First-principles data

* cubic BiRu$_{2}$Mn in No. 225: SevenNet-0 (machine-learned potential) isotropic aggregate V$_{P}$ 4.340 km/s, polycrystalline transverse sound velocity 1.577 km/s, Debye temperature from elastic constants 210.7 K
* rhombohedral Ac$_{3}$Li$_{2}$NaSb$_{3}$H$_{3}$ in No. 146: DFT (PBEsol) isotropic aggregate V$_{P}$ 3.905 km/s, polycrystalline transverse sound velocity 2.356 km/s, Debye temperature from elastic constants 280.7 K
* cubic AgICl$_{6}$ in No. 225: SevenNet-0 (machine-learned potential) isotropic aggregate V$_{P}$ 3.383 km/s, polycrystalline transverse sound velocity 0.917 km/s, Debye temperature from elastic constants 94.93 K
* Rb2PdH6 in Fm-3m: PET-OMat-S+D3(BJ) (machine-learned potential) isotropic aggregate V$_{P}$ 2.854 km/s, polycrystalline transverse sound velocity 1.505 km/s, Debye temperature from elastic constants 196.6 K